DFT results

[r2SCAN+U] FeO7Sr3Ti [Aea2]: shear modulus G = 85 GPa, modulus of elasticity = 213 GPa